Computed values

In experiments on undoped CdSiP2 (chalcopyrite, I-42d), the band gap is 2.2 eV (0 K). Within HSE06, Si-site Ge in CdSiP2 (cadmium silicon phosphide) (I-42d) (1 out of 8) is found to have a computed maximum gap around the Fermi energy of 2.003 eV and a computed occupied-unoccupied gap of 2.003 eV. Within r2SCAN+D3(BJ), the (11-20) surface of CdZn2S2Te (P3m1) (10.2 Å film) is found to have a surface energy of 0.45 J/m2. Ir2Ni8Zn (C2/m) was studied in HSE03, where its DOS near E_F (about ±0.4 eV) equals 0.870 states/eV per atom. Within r2SCAN-L, Mo4NbW2 (Fmmm) is found to have a DOS near E_F (about ±0.2 eV) of 0.475 states/eV per atom.